DFT results

Q: What does DFT (LDA) give for InBN₂ (P3m1)?
A: The formation enthalpy is -0.14 eV per atom.

Q: What does vdW-DF-C09 give for Ge3Pb5O8 (Imm2)?
A: The formation enthalpy is -1.22 eV per atom.

Q: What does PBEsol+D3(BJ) give for Hg₃PSb (Pmm2) (remark: doubtful: it includes the strain energy of another functional's geometry)?
A: The formation enthalpy is 0.29 eV per atom.

Task: estimate the DFT (LDA) result for ordered Sn₁.₅Si₀.₅Pb₃ (R3m).
Answer: formation enthalpy 0.21 eV per atom

Task: estimate the DFT-PBE result for WMoN (I-4m2) (remark: doubtful: it includes the strain energy of another functional's geometry).
Answer: formation enthalpy -0.19 eV per atom

Task: estimate the DFT-PBE result for AgNaCl₂ (Amm2) (remark: doubtful: it includes the strain energy of another functional's geometry).
Answer: formation enthalpy -1.09 eV per atom

Q: What does DFT-PBEsol give for Ti₂MgO₄ (I4/mmm) (remark: doubtful: it includes the strain energy of another functional's geometry)?
A: The formation enthalpy is -2.30 eV per atom.

Task: estimate the DFT (LDA) result for BiSb₃S₆ (R3m).
Answer: formation enthalpy -0.32 eV per atom

Q: What does PET-OMAD-S (machine-learned potential) give for B₃P₂N (Cmc2₁)?
A: The formation enthalpy is -0.49 eV per atom.

Q: What does DFT-PBEsol give for SnTa₃ (P6₃/mmc)?
A: The formation enthalpy is 0.02 eV per atom.

Q: What does DFT-PBE give for Ni2PdCuSn4 (P2/m) (remark: doubtful: it includes the strain energy of another functional's geometry)?
A: The formation enthalpy is -0.25 eV per atom.

Task: estimate the DFT-r2SCAN result for HfTi3O8 (C222).
Answer: formation enthalpy -3.42 eV per atom